1. Y₆SnSiC₂ [Fm3̄m, #225]: MACE-MPA-0 (machine-learned potential) lowest zone-center optical phonon frequency (negative if imaginary) -49.85 cm-1
2. TaTiMo₂ [C2/m, #12]: HSE06 lowest zone-center optical phonon frequency (negative if imaginary) 126.6 cm-1
3. Ag2B [P63/mmc]: SevenNet-0 (machine-learned potential) ΔEf 0.80 eV per atom
4. NaLiSrSiO₄ [I4̄, #82], -1% biaxial strain in the (001) plane: PBEsol strain-induced change in total energy 1.058 meV atom⁻¹, mean in-plane stress σ∥ (positive = tensile) -1.422 GPa